First-principles data

When the nickel gold sulfide Ni3AuS (space group Pm-3m, No. 221) is calculated with SOGGA, the bulk modulus B is 168 GPa.
We ran MACE-MPA-0 (machine-learned potential) on Zn8SeTe7 (space group Pmm2) and found that its lowest zone-center optical phonon frequency (negative if imaginary) is 40.83 cm⁻¹.